Compound; Space group; Method; Result
Cs2UCl4F2; P-1; r²SCAN+U; magnetisation 0.085 T
W3Cr2; P4/mmm; r2SCAN meta-GGA; "magnetisation 0.034 T; spin polarisation at Fermi level -25 %"